[r2SCAN] amorphous multicomponent oxide with In, Ga and Zn cations in a mole ratio of 10:1:1, O atom (bonded to 3 In and 1 Zn at 2.00 to 2.21 Å), quenched sample no. 5, free of defects (remark: such values missed their lab check; a learned potential made the glass): ¹⁷O quadrupole coupling constant (C_Q) = -1.81 MHz, electric field gradient asymmetry parameter = 0.77
[r2SCAN+rVV10 with HSE06 band edges] ordered In0.75Al0.25As (P-43m), gold on the indium site, alloy with ordered site occupancies, growth conditions best suited to forming the defect, μ_Au − μ_Au(elemental) = 0 eV, μ_In − μ_In(elemental) = -0.69 eV (remark: not checked against measurements): defect formation energy at the valence band maximum (q = 0) = 1.46 eV, defect formation energy at the valence band maximum (q = -1) = 2.06 eV, defect formation energy at the valence band maximum (q = -2) = 3.08 eV, defect formation enthalpy with the Fermi energy at midgap = 1.46 eV